Y4C2Te in R-3m, (11-20) surface, 9.2 Å film / DFT (PBEsol) / surface energy 1.16 J/m²